Computed values

Task: estimate the rev-vdW-DF2 result for the band of the symmetric N-H stretch of weakly hydrogen-bonded NH2 bonded to Si (4 modes per cell) at the reacting site before the step N-MoF5* + NH3 → N-MoF4(NH2)* + HF (earlier: MoF6 binds at N-H and loses F as HF; one surface proton had also moved) on β-Si₃N₄(0001) with 6.0 NH₂/nm² and 6.0 NH/nm² (1.5 nm² supercell) (remark: not checked against measurements).
Answer: out-of-plane IR intensity per cell 25 km/mol

Task: estimate the DFT-PBEsol result for the band of the scissor of NH2 bonded to Hf and Si (one mode per cell) at the reacting site after the step N-H* + Hf(NEtMe)4 → N-Hf(NEtMe)3* + HNEtMe on α-cristobalite SiO₂(101) with a surface NH₂ density of 4.9 nm⁻² (1.6 nm² supercell) (remark: not checked against measurements; one of several forms of this termination; the product may have lower forms; rough, from few k-points).
Answer: total in-plane IR intensity per cell (both components added) 2.0 km/mol

Q: What does r2SCAN+rVV10 give for the band of the bend of NH bonded to three Al (the lower in wavenumber of 2 such; 2 modes per cell) at the reacting site before the step N-H* + SiMe3(NMe2) → N-SiMe3* + HNMe2 on AlN(10-10), with one NH2 on each top Al and one H on each top N (0.9 nm² cell) (remark: not checked against measurements)?
A: The out-of-plane IR intensity per cell is 0.4 km/mol.

Q: What does r2SCAN+rVV10 give for the band of the Al-F stretch of F bonded to Al (the lower in wavenumber of 2 such; 2 modes per cell) on amorphous Al₂O₃ with 7.2 × 10¹⁴ F atoms/cm² (1.1 nm² supercell) (remark: not checked against measurements; one small patch, and a learned potential made the glass)?
A: The out-of-plane IR intensity per cell is 43 km/mol.

Task: estimate the DFT-PBEsol result for the band of the Hf-O stretch of OH bonded to Hf (one mode per cell) at the reacting site before the step O-H* + WF6 → O-WF5* + HF on hydroxylated (1̄11)-oriented monoclinic HfO₂ surface with 2.3 × 10¹⁴ terminal and 2.3 × 10¹⁴ bridging OH per cm² (1.3 nm² supercell) (remark: not checked against measurements; less sure, as it couples to atoms that were held; rough, from few k-points).
Answer: total in-plane IR intensity per cell (both components added) 26 km/mol

Q: What does DFT-PBEsol give for the band of the twist of GeH2 bonded to two Si (mixed with the wag of GeH2 bonded to two Si; one mode per cell) at the reacting site before the step Cl* + H* → HCl(g) (with one atom from each of two neighbouring top atoms that aren't dimerised (GeH-Cl and GeH-H); each site atom also has an outer H) on Si(001)-2×1 with adsorbed H on all spectator sites (2.4 nm² supercell) (remark: not checked against measurements)?
A: The out-of-plane IR intensity per cell is 0.0 km/mol.

Q: What does rev-vdW-DF2 give for the band of the bend of SiH bonded to three C (6 modes per cell) at the reacting site before the step SiH4(g) → SiH3* + H* (at two bonded surface atoms (bare Si and bare C)) on otherwise H-covered 4H-SiC(11-20) (1.1 nm² cell) (remark: not checked against measurements; less sure, as it couples to atoms that were held)?
A: The out-of-plane IR intensity per cell is 16 km/mol.

Task: estimate the DFT-PBEsol result for the band of the antisymmetric deformation of CH3 bonded to Si (6 modes per cell) at the reacting site after the step Ge-H* + SiMe3(NMe2) → Ge-SiMe3* + HNMe2 on H-terminated Ge(100)-(2×1) (one H per dimer atom) (1.3 nm² supercell) (remark: not checked against measurements; the product may have lower forms).
Answer: out-of-plane IR intensity per cell 6.5 km/mol

Task: estimate the DFT-PBEsol result for the band of the bend of SiH bonded to two Cl and Si (the lower in wavenumber of 2 such; one mode per cell) at the reacting site after the step SiH2Cl2(g) → SiHCl2* + H* (at the two atoms of one dimer (bare Si and bare Si)) on clean Si0.5Ge0.5(001)-2×1 (2.5 nm² cell) (remark: not checked against measurements; the product may have lower forms; rough, from few k-points).
Answer: total in-plane IR intensity per cell (both components added) 70 km/mol